First-principles data

Si, substitutional zinc paired with substitutional boron (Zn<sub>Si</sub>–B<sub>Si</sub>), charge 0, spin 1/2, about Cs symmetry, nucleus: Si with 3 Si at 2.33 to 2.36 Å and 1 Zn at 2.34 Å, 4.02 Å from the atom with the most spin by DD-PBE0 on HSE06 geometries (remark: the ground state is unsure; probably depends on the cell's size) => net spin within the atom's Voronoi cell 0.005 electrons
4H-SiC [P63mc], As on Si's site next to interstitial O, 4H polytype, charge 0, spin 1/2, on the quasi-cubic site of Si, about C1 symmetry, nucleus: Si with 1 O at 1.63 Å and 3 C at 1.85 to 1.87 Å, with the most spin by HSE (remark: this charge is never the stable one; probably depends on the cell's size) => net spin within the atom's Voronoi cell 0.191 electrons, s contribution to the site's PAW-sphere spin magnetisation 0.013 electrons, PAW-sphere p spin population of the atom 0.051 electrons, d-projected spin magnetization within the atom's PAW sphere 0.021 electrons
monoclinic HfO<sub>2</sub> [P2<sub>1</sub>/c, no. 14], iron interstitial (Fe<sub>i</sub>), charge +3, spin 3/2, about Ci symmetry, nucleus: Hf with 7 O at 2.03 to 2.23 Å, 3.01 Å from the atom with the most spin, mean of 2 alike by HSE => net spin within the atom's Voronoi cell 0.000 electrons, d-projected spin magnetization within the atom's PAW sphere -0.001 electrons